Computed values

## Cs2VF4 (I4/mmm)
r²SCAN+D3(BJ) results
maximum local spin moment: 2.408 Bohr magnetons

## Sn6Si3Ge (R3m), +1% uniaxial strain along [11-20], other dimensions held
MACE-MPA-0 (machine-learned potential) results
lowest optical phonon frequency at Γ (imaginary shown as negative): 24.99 1/cm

## MgCaO2 (R-3m, No. 166)
r²SCANh results
theoretical E_g: 5.92 eV

## TaNb2C2 (P4/mbm, No. 127)
PBEsol results
transverse acoustic velocity v_T in polycrystalline form: 3.704 km s⁻¹
Debye temperature Θ_D from the average sound velocity: 538.5 K

## TiGeP2O (Cc, No. 9)
PBEsol results
remark: doubtful: the gap is so narrow that the bands may be inverted
hole conductivity effective mass (directional harmonic mean): 0.299 m_0

## Ti2AlC MAX phase
PBEsol results
DOS near E_F (about ±0.2 eV): 0.341 states/eV per atom

## Mg2Zn2SO3 (Cm, No. 8)
PBEsol results
remark: doubtful
mean high-frequency relative permittivity: 4.501
isotropically averaged refractive index n(λ → ∞): 2.122

## YSc2InN4 (P4/mmm, No. 123), (001) biaxial strain, ε = +1%
PBEsol on HSE06 bands+SOC results
remark: doubtful
spherically averaged electron mobility μ_n (300 K): 1095 cm²/(V s)
electron mobility at 300 K averaged over directions in the strained plane: 1100 cm²/(V s)
mobility of electrons along the normal to the strained plane at T = 300 K: 1083 cm²/(V s)
μ_p at 300 K (isotropic average): 124.6 cm²/(V s)
mean in-plane hole mobility at 300 K (plane of strain): 114.0 cm²/(V s)
hole mobility μ_h normal to the plane of strain at 300 K: 145.9 cm²/(V s)